First-principles data

Calculations on C substituting for N in Co3N [P6322] (1 in 6) with PBEsol+DMFT yield a maximum long-time d-shell magnetic moment in the paramagnetic phase of 0.505 Bohr magnetons and a largest instantaneous d-shell magnetic moment of 1.552 Bohr magnetons.
Calculations on the (1 0 0) Co$_{2}$NiCu surface [I$\bar{4}$m2] (d$_{slab}$ = 5.3 Å) with PBEsol+DMFT yield a maximum long-time d-shell magnetic moment in the paramagnetic phase of 1.567 Bohr magnetons, a largest instantaneous d-shell magnetic moment of 1.830 Bohr magnetons and a quasiparticle mass enhancement factor m*/m$_{b}$ of 4.513.
With PBEsol+DMFT, we obtain for a neutral nickel vacancy (site 1 of 2) in PtNi$_{6}$Sn [P$\bar{6}$m2] (24-site supercell) a maximum long-time d-shell magnetic moment in the paramagnetic phase of 0.251 Bohr magnetons and a largest instantaneous d-shell magnetic moment of 1.032 Bohr magnetons.
Calculations on SrNi$_{4}$SbAs$_{2}$ [P4/mmm] with PBEsol+DMFT yield a maximum long-time d-shell magnetic moment in the paramagnetic phase of 0.106 Bohr magnetons and a largest instantaneous d-shell magnetic moment of 0.996 Bohr magnetons.
Calculations on Sr$_{4}$Fe$_{4}$O$_{11}$ [Cmmm] with PBEsol+DMFT (remark: not the ground state) yield a maximum long-time d-shell magnetic moment in the paramagnetic phase of 4.444 Bohr magnetons and a largest instantaneous d-shell magnetic moment of 4.503 Bohr magnetons.
Calculations on L12 titanium trialuminide [Pm$\bar{3}$m] with PBEsol+DMFT yield a maximum long-time d-shell magnetic moment in the paramagnetic phase of 0.157 Bohr magnetons and a largest instantaneous d-shell magnetic moment of 1.655 Bohr magnetons.
Calculations on a neutral phosphorus interstitial in CrPO$_{4}$F [C2/c] (28-site supercell) with PBEsol+DMFT yield a maximum long-time d-shell magnetic moment in the paramagnetic phase of 3.931 Bohr magnetons and a largest instantaneous d-shell magnetic moment of 3.977 Bohr magnetons.
Calculations on a neutral S vacancy (next to 1 Mn and 2 Sn) in Mn2SnS6 [C2/m] (27-atom cell) with PBEsol+DMFT yield a maximum long-time d-shell magnetic moment in the paramagnetic phase of 3.868 Bohr magnetons and a largest instantaneous d-shell magnetic moment of 4.000 Bohr magnetons.
Calculations on CoTeI [C2/m] with PBEsol+DMFT yield a maximum long-time d-shell magnetic moment in the paramagnetic phase of 0.000 Bohr magnetons and a largest instantaneous d-shell magnetic moment of 1.349 Bohr magnetons.
With PBEsol+DMFT, we obtain for Ca$_{3}$Cu$_{2}$Mn$_{2}$As$_{4}$ [P$\bar{3}$m1] a maximum long-time d-shell magnetic moment in the paramagnetic phase of 3.912 Bohr magnetons and a largest instantaneous d-shell magnetic moment of 4.010 Bohr magnetons.
With PBEsol+DMFT, we obtain for Co$_{3}$Ni$_{3}$Cu [P6$_{3}$/m] a maximum long-time d-shell magnetic moment in the paramagnetic phase of 0.999 Bohr magnetons and a largest instantaneous d-shell magnetic moment of 1.653 Bohr magnetons.
With PBEsol+DMFT, we obtain for Fe$_{2}$ZrO$_{5}$ [Cmcm] a maximum long-time d-shell magnetic moment in the paramagnetic phase of 4.716 Bohr magnetons and a largest instantaneous d-shell magnetic moment of 4.742 Bohr magnetons.